Simulation summary

| compound | symmetry | method | result | experiment |
|---|---|---|---|---|
| SiGe4 | R-3m | DFT-HSE06 | calculated electronic band gap 1.01 eV | Ge0.8Si0.2 (alloy, Fd-3m): band gap 0.86 eV (single crystal) |
| AuPbBi | #216 | MACE-MPA-0 (machine-learned potential) | modulus of rigidity (Hill average) 9.59 GPa; Hill Young's modulus EH 27.08 GPa; structural energy difference relative to the P3m1 form -31.47 meV per atom; Poisson's ratio νH in the Hill approximation 0.412; longitudinal acoustic velocity (polycrystalline average) 2.364 km/s; vt (polycrystal) 0.914 km/s | - |